When the C–Si complex (CAl–SiAl) in α-aluminium oxide in R3̄c (charge state 0) is calculated with r²SCAN, the mean net Bader charge of 3 oxygen atoms located 1.9 Å from the center of the defect (algebraically lower of 2 site types there) is -1.64 e, the q_Bader(O) at 1.9 Å from the defect centre (mean of 3 atoms, higher-valued of 2 distinct sets there) is -1.40 e, the Bader atomic charge at a single Al site (distance to defect centre: 2.6 Å) is 2.51 e, the O Bader charge averaged over 3 atoms located 3.5 Å from the center of the defect is -1.66 e, the Bader atomic charge at a single Al site (distance to defect centre: 3.9 Å) is 2.50 e and the O Bader charge averaged over 3 atoms located 3.9 Å from the center of the defect is -1.67 e. When the reaction Ti(CH3)Cl* → TiCl* + CH3* on Al-terminated Al3Ti(110) precovered with 5.7 Al(CH3) per nm² (1.4 nm² cell) is calculated with RPBE//rev-vdW-DF2 (remark: the layer has a lower arrangement that the search missed; the saddle has no imaginary mode on a rigid slab; the search may have missed a lower arrangement of the layer), the barrier height from the adsorbed reactant to the transition state is 0.70 eV and the transition-state energy relative to that on the clean surface, both referenced to the gas phase is 0.65 eV. When a V_O filled by one H in amorphous In-Si-O, In:Si = 5:1 (4-In environment, 5-site mean) is calculated with HSE (remark: a learned potential made the glass; not checked against measurements; leaves out levels buried in the valence band; some of its traps are shallow in r2SCAN, and may ionise in a larger cell), the occupied KS defect level relative to the CBM, charge state -1 is -0.62 eV. When the reaction Sb(CH3)3(g) → Sb(CH3)2* + CH3* (dissociative adsorption; Sb(CH3)2 goes to the P atom and CH3 to the In atom) at two bonded surface atoms (bare In and bare P) on pristine InP(110) (cell area 1.47 nm²) is calculated with r²SCAN+rVV10, the TS bond length of the new Sb-P bond is 2.96 angstrom, the TS bond length of the new C-In bond is 2.31 angstrom and the saddle-point distance R(Sb···C) of the bond broken in the reaction is 2.87 angstrom. When an O atom (bonded to C; O-C 1.14 Å; one of 2 alike) of intact adsorbed Cr(CO)6 on hydroxylated monoclinic HfO₂ (1̄11) facet with 2.3 terminal OH and 2.3 μ-OH groups per nm² (0.76 nm⁻² coverage) is calculated with r²SCAN on r²SCAN+rVV10 geometries (remark: a bond of the surface opens), the ground-state QTAIM charge of O is -1.14 e. We ran harmonic transition-state theory on r²SCAN+rVV10//rev-vdW-DF2 on SiH₂Cl₂(ads) → SiHCl₂(ads) + H(ads) on Si-terminated NiSi₂(111), CH₂CHCH₂-precovered at 5.2 nm⁻² (supercell area of 1.15 nm²) (remark: the same calculation in rev-vdW-DF2 missed its lab check on clean surfaces' barriers; the surface itself rearranges; the layer has a lower arrangement that the search missed; the barrier may be too high, as the path starts above the reactants' lowest state; the layer rearranges into a higher form than its reference, and a lower one may exist; the search may have missed a lower arrangement of the layer) and found that its log10 of the forward rate constant in s⁻¹ at 200 °C is -6.1, its log10 of the forward rate constant in s⁻¹ at 300 °C is -3.0, its log10 of the forward rate constant in s⁻¹ at 400 °C is -0.9 and its log10 kb (s⁻¹ per site, unit coverages) at 300 °C is -4.4. We ran optB86b-vdW on r²SCAN geometries on Ni migration by the vacancy mechanism in NbAl3 in I4/mmm (on Al's site, paired with a vacancy of Al, rich limits set by the pure elements or spontaneous vacancies, ignoring other compounds) (remark: the same calculation in r2SCAN missed its lab check; diffusion in real samples may be far faster) and found that its activation energy of diffusion with equilibrium vacancies, Nb-rich is 3.54 eV and its activation energy of diffusion with equilibrium vacancies, Al-rich is 4.10 eV. We ran RPBE on r²SCAN geometries on the recoil ejection of HF from the surface of β-Si₃N₄(0001) bearing 6.0 NH₂/nm² and 6.0 NH/nm², then modified with 1.3 added HF/nm² (outward-normal kick to the whole HF, not covalently bound, F 0.94 Å below the topmost atom, 1.50 nm² surface cell at 0 K) (remark: not checked against measurements) and found that its E_removal (neutral HF to infinite separation, unrelaxed) is 1.15 eV. We ran r²SCAN on an O atom (bonded to 2 Ga and 1 Zn; 1.82 Å from the defect) at interstitial H (charge +1; as a hydroxyl; nearest metals Ga at 2.4 Å, Zn at 2.6 Å, Ga at 2.7 Å, Ga at 2.9 Å and Zn at 3.0 Å) in amorphous mixed oxide of indium, gallium and zinc in the atomic proportions 1:3:2 (remark: such values missed their lab check; a learned potential made the glass) and found that its nuclear quadrupole coupling constant C_Q of ¹⁷O is 4.26 MHz and its electric field gradient asymmetry parameter is 0.78. When Fe on La's site in hexagonal La2O3 in P-3m1 (charge +1, spin 3, about Cs symmetry, nucleus: La with 7 O at 2.31 to 2.68 Å, 5.97 Å from the atom with the most spin) is calculated with r²SCAN on HSE06 geometries (remark: hardly checked against measurements for such a metal; the isotropic part lacks core polarization), the isotropic hyperfine constant a_iso of ¹³⁹La is 0.28 MHz and the lanthanum-139 axial hyperfine parameter b (with A∥ = a + 2b) is 4.70 MHz. We ran r²SCAN ΔSCF on r²SCAN+rVV10 geometries on a surface Zn atom (bonded to 3 O, and to O of the adsorbate; 1.4 Å below the adsorbate-free surface's top heavy atom; one of 2 alike) beside intact adsorbed Mo(CO)6 on hydroxyl-covered wurtzite-type ZnO(0001) bearing 5.6 bridge-bonded OH groups per square nanometer (0.92 nm⁻² coverage) (remark: its lab check passed, but had no case like this; the slab has an unscreened polarization field; the slab's own field lowers the top's lines by roughly 0.2 eV against the substrate's; a bond of the surface opens) and found that its Zn 2p3/2 core-level shift with respect to the substrate line is 0.22 eV and its initial-state part of BE(Zn 2p3/2) − BE(substrate Zn 2p3/2) is 0.18 eV. We ran r²SCAN on SiC in P63mc (wurtzite structure, in tension along [0001], other stresses relaxed) and found that its stiffness of the softest long-wavelength acoustic mode at a tensile strain of 12.5% is 108.5 GPa.